Simulation summary

With MACE-MPA-0 (machine-learned potential), we obtain for MgFe2B2 (I4/mmm) (remark: not the ground state; without LO-TO splitting) a highest-frequency Γ mode without LO–TO splitting of 384 cm^-1.